## Mo5 N8 Ti3 (Pmm2)
DFT-r2SCAN results
near-Fermi-level density of states (DOS, window half-width ≈ 0.4 eV): 0.305 states/eV per atom

## MgPbO2 (P4mm), sheet, 2 layers
DFT-r2SCAN results
computed smallest valence-to-conduction band gap at the same k-point: 1.966 eV

## Ge2 Ir1 Ni1 Pd2 (001) surface (P-4m2), film thickness 12.7 Å
DFT-r2SCAN results
remark: doubtful: it includes the strain energy of another functional's geometry
surface energy: 1.4 J m⁻²

## H4 Hf1 Zr1 (010) surface (C2/m), film thickness 5.3 Å
DFT-PBEsol results
remark: doubtful: it includes the strain energy of another functional's geometry
surface energy: 2.0 J m⁻²

## TiMo3CN3 (P3m1), B substituting for N (site 2 of 6), 5.56% B
DFT-PBE results
near-Fermi-level density of states (DOS, window half-width ≈ 0.4 eV): 0.438 states/eV per atom

## Ba2 O6 Ru1 Zr1 (Fm-3m)
revPBE results
ΔE_f: -2.5 eV/atom

## NbCo2Al (P4/mmm), (110) surface, 3.9 Å film
DFT-PBEsol results
work function φ: 4.2 eV

## O4 Ti1 Zr1 (100) surface (C2/m), film thickness 10.4 Å
DFT-PBE results
mean distance to the closest neighbouring atom: 1.945 Å
height difference between the highest and lowest nuclei in the film: 8.719 Å
smallest interatomic separation: 1.803 Å

## Mg3 O5 Zn2 (100) surface (C2/m), film thickness 17.1 Å
DFT (LDA) results
CBM depth below vacuum: 4.2 eV

## C1 Ta1 Zr2 (P6₃/mmc)
DFT-r2SCAN results
lattice parameter a: 3.217 Å
cell parameter along the c axis: 15.49 Å

## ScGaO3 (C2/m)
DFT-PBEsol results
remark: doubtful
orientationally averaged effective hole mass (harmonic average): 1.356 m₀

## C7 Ge1 (P-43m), neutral carbon-on-germanium antisite, 64-atom host supercell
HSE06@PBE results
computed widest band gap in the vicinity of the Fermi level: 3.621 eV
computed highest occupied to lowest unoccupied eigenvalue gap: 3.621 eV

## Ge1 O4 Ti1 (010) surface (Cmmm), film thickness 6.4 Å
DFT-PBE results
CBM depth below vacuum: 6.0 eV

## 3R-MoS2 (R3m), sheet, 1 layer
DFT-HSE06 results
remark: doubtful: the step to a band edge, which was taken from another method's bands, may not hold here
computed bandgap: 2.4 eV

## Hf3 Si8 Ta1 Ti4 (Pm), neutral hafnium-on-titanium antisite (site 3 of 4), pure-element reservoirs, 32-atom supercell
PET-OMat-S (machine-learned potential) results
energy of formation: -0.1 eV

## Al1 Mo3 (010) surface (Immm), film thickness 6.6 Å
PET-MAD-S 1.6 (machine-learned potential) results
surface energy: 2.8 J m⁻²

## B6P5N (P31m)
DFT-PBEsol results
incompressibility: 190 GPa

## Hf1 Se1 Te1 (P3m1), bromine incorporated on the selenium sublattice, site fraction 1/9
PBE+D3(BJ) results
near-Fermi-level density of states (DOS, window half-width ≈ 0.4 eV): 0.254 states/eV per atom

## S2 Si1 Sn1 Te2 (Pm), 2D sheet, 2L
r²SCAN+rVV10 results
near-Fermi-level density of states (DOS, window half-width ≈ 0.2 eV): 0.309 states/eV per atom

## As4 Br3 P3 (Cm)
PET-MAD-S 1.6+D3(BJ) (machine-learned potential) results
remark: without LO-TO splitting
maximum zone-center phonon frequency (no LO-TO splitting): 375 cm^-1

## cubic Cs₃AlF₆ (110) surface, film thickness 6.5 Å
SevenNet-l3i5 (machine-learned potential) results
surface energy: 0.3 J m⁻²

## Ba1 H9 Re1 (P6₃/mmc)
DFT-PBE results
highest zone-center phonon frequency of the computed cell: 2077 cm^-1

## As1 Cd2 Mg1 P1 (11-20) surface (P3m1), film thickness 6.3 Å
DFT (LDA) results
remark: doubtful: it includes the strain energy of another functional's geometry
surface energy: 0.8 J m⁻²

## Cd3 S1 Se2 (P-3m1)
MACE-MPA-0 (machine-learned potential) results
ΔE_f: -0.5 eV/atom

## Al1 In1 N1 Sb1 (P3m1)
DFT-r2SCAN results
near-Fermi-level density of states (DOS, window half-width ≈ 0.4 eV): 0.186 states/eV per atom

## Ga2AlAsSb2 (Cm), neutral As vacancy (site 2 of 2), 36-atom cell, from the pure elements
DFT (LDA) results
remark: doubtful: it includes the strain energy of another functional's geometry
energy of formation: 3.2 eV

## Hf1 O4 Zr1 (Pc), neutral missing oxygen atom (site 2 of 4), pure-element reservoirs, 24-atom supercell
DFT-PBE results
remark: doubtful: it includes the strain energy of another functional's geometry
energy of formation: 6.1 eV

## Mo2 Re1 (100) surface (Fmmm), film thickness 4.7 Å
DFT (LDA) results
computed bandgap: 0.0 eV
experiment: bulk Mo2 Re1 (phase not stated): band gap = 0 eV (a metal, no gap)

## NaAgSc2Te4 (P4/mmm), Br substituting for Te (next to 2 Ag and 4 Sc), 1 in 16
DFT-PBE results
substitution energy: -0.2 eV

## Nb5 Ta3 (Pmmm)
DFT-r2SCAN results
ΔE_f: 0.0 eV/atom

## Cd1 Cl2 Hg1 S4 Sb2 (Pmn2₁)
DFT-PBE results
orientationally averaged effective hole mass (harmonic average): 1.451 m₀
ΔH_mix relative to CdSbS₂Cl (Pnma) and HgSbS₂Cl (Pnma): -0.162 meV atom⁻¹

## Li2CaSiO4 (I-42m), (100) surface, 5.0 Å film
BLYP+D3(BJ) results
CBM depth below vacuum: 2.8 eV